Compound; Symmetry; System; Method; Remark; Result
ZrPtS4; C2/m; +0.8% [001] uniaxial strain; optB88-vdW; -; hole effective mass (harmonic mean over directions) 0.815 mₑ
ordered Si0.5Ge2.5N4; Pm; shear strain of +1.5% between the [010] and [001] directions; GGA-PBEsol; doubtful; hole effective mass (harmonic mean over directions) 5.905 mₑ
ordered Hf0.5Zr0.5S2; P2/m; (100) in-plane biaxial strain of +2%, no out-of-plane cell relaxation; GGA-PBEsol; -; hole effective mass (harmonic mean over directions) 0.691 mₑ
Cs2AgBiIBr5; I4mm; -; SCAN; -; hole effective mass (harmonic mean over directions) 0.314 mₑ
ordered PbS0.5Se0.25Te0.25; Pm; +1.5% (100) biaxial strain; r2SCAN+rVV10; -; "hole effective mass (harmonic mean over directions) 0.346 mₑ; strain energy 2.564 meV atom⁻¹; average in-plane stress (tensile positive) 0.920 GPa"
NaBr; Fm-3m; with the lattice vectors of AgBr; LDA; -; hole effective mass (harmonic mean over directions) 0.855 mₑ
Li2GeWO6; P4/m; -; GGA-PBEsol; doubtful; hole effective mass (harmonic mean over directions) 1.956 mₑ
BaTiO2S; Pm; -1.6% uniaxial strain along [010]; GGA-PBEsol; -; hole effective mass (harmonic mean over directions) 0.681 mₑ
ordered Ge0.5Si0.5O2; C222_1; -; GGA-PBEsol; -; hole effective mass (harmonic mean over directions) 2.574 mₑ
TiSi2C3; P3m1; -; GGA-PBE; -; hole effective mass (harmonic mean over directions) 0.507 mₑ
CaSnMoO6; P312; -; r²SCAN; doubtful; hole effective mass (harmonic mean over directions) 4.040 mₑ
PbNb2O6; R3; +1% (0001) biaxial strain; GGA-PBEsol; doubtful; hole effective mass (harmonic mean over directions) 2.208 mₑ